Computed values

## cubic BaO2Sr(100) (No. 227)
r2SCAN meta-GGA results
E_vac − E_VBM: 3.48 eV

## trigonal Al2NbTi3(01-12) (No. 164)
GGA-PBEsol results
E_surf: 2.27 J/m2

## RbLiO (Pnma), (102) surface
r2SCAN meta-GGA results
E_surf: 0.42 J/m2

## MnFe4Ge3 (Pm)
r2SCAN meta-GGA results
density: 7.88 g/cc
energy above the convex hull of competing phases: 84 meV per atom
cohesive energy (E_coh): 4.20 eV per atom
Fermi-level density of states: 0.40 per eV per atom

## triclinic InS3Si (No. 1)
HSE06 hybrid DFT results
calculated minimum direct band gap: 3.62 eV
calculated E_gap with SO coupling: 3.54 eV

## tetragonal Ga2Pt5Y (No. 139)
r2SCAN meta-GGA results
compression modulus: 190 GPa

## tetragonal Fe3MnSi8 (No. 123)
r2SCAN meta-GGA results
formation enthalpy: -0.20 eV per atom

## double perovskite bismuth nickel manganese oxide (No. 14), double counting: fixed, bands: pbesol, kelvin: 600
PBEsol+DMFT at 600 K with a fixed double counting, paramagnetic results
paramagnetic DMFT band gap: 1.5 eV
largest long-lived local moment along one axis in paramagnetic DMFT: 2.87 Bohr magnetons
largest unscreened (instantaneous) local moment along one axis within DMFT: 3.113 Bohr magnetons

## Al2Si2O7 (C2/c)
PBE0 results
calculated minimum direct band gap: 7.92 eV
density: 3.18 g/cc
energy above the convex hull of competing phases: 19 meV per atom
experiment: Al2Si2O7 (metakaolinite): density 2.6 g/cm³ (298 K)

## MgBe2H6 (Ibam)
the RPA on a reaction (on r2SCAN's orbitals) results
ΔE_RPA for H2 evolution: 0.28 eV per molecule

## Li5PS (P4/mmm)
derived from r2SCAN and from AFQMC on cohesion (with the RPA's size correction) results
volumetric cohesive energy from auxiliary-field quantum Monte Carlo: 0.2249 eV/Å³

## monoclinic K6OS6Si2(010) (No. 14)
r2SCAN meta-GGA results
E_vac − E_VBM: 3.71 eV

## SnV3O9 (Cc)
PBEsol+DMFT at 600 K, paramagnetic results
largest unscreened (instantaneous) local moment along one axis within DMFT: 1.58 Bohr magnetons
largest long-lived local moment along one axis in paramagnetic DMFT: 0.83 Bohr magnetons
PM-phase electronic gap within DMFT: 0.58 eV

## hexagonal AgAsBa (No. 194)
HSE06 hybrid DFT results
calculated band-gap energy: 0.61 eV

## trigonal Hf4NbSn3 (No. 162), double counting: fixed, bands: r2scan, kelvin: 600
r2SCAN+DMFT at 600 K with a fixed double counting results
magnetic-ion contribution to the states at the poorer edge of the DMFT gap (0 if there is no gap or a wide band sets it): 0.00 %

## ScNb2O6 (P42/mnm)
r2SCAN meta-GGA results
net spin moment: 0.00 μ_B/atom